## RbUS2O8 [P63/mmc, #194]
r2SCAN+U results
energy separation between the spin-up and spin-down conduction band minima: 0.73 eV